Simulation summary

Within r2SCAN+rVV10, the (010) surface of Ag3CuTeS in P21 is found to have a surface energy of 0.45 J/m2. FeSbO₄ in I4₁md was studied in r2SCAN+U, by a search for non-collinear orders, where its total magnetization from a noncollinear calculation equals 0.00 μB per formula unit. Within r2SCAN+U, CdFe₆In₆SnO₂₁ in P6₃/m is found to have an E_f of -1.77 eV per atom. CoMoF₇ in P1̄ was studied in r2SCAN+U+rVV10, where its cell volume per atom equals 12.9 Å^3/atom. LuScVFe3 in P63mc was studied in r²SCAN, where its bulk modulus equals 94 GPa. K₂Ba₃Nb₂Re₂O₁₃ (001) in Amm2 was studied in r²SCAN, where its surface energy equals 0.35 J/m2. Within r²SCAN, Ta₄Mn₅CoAl₂ in C2/m is found to have a calculated band-gap energy of 0.00 eV. Mo₂S₅ in P1 was studied in r²SCAN, where its net magnetization equals 0.00 μB/atom. InGaV₂O₆ in Pna2₁ was studied in r2SCAN+U, where its net magnetization equals 0.00 μB/atom. LuTcN₃ in Pnma was studied in r²SCAN, where its net magnetization equals 0.00 μB/atom. Within r²SCAN, TaMoO in P2₁/c is found to have a net magnetization of 0.00 μB/atom. Within r2SCAN+U, BaMo2O4 in P21212 is found to have a shear modulus of 34 GPa and a Young's modulus E of 91 GPa.